Q: What does PET-OMat-S (machine-learned potential) give for Zn2Cu [P4/nmm]?
A: The lowest optical phonon at the zone centre (negative if imaginary) is 65.30 cm⁻¹.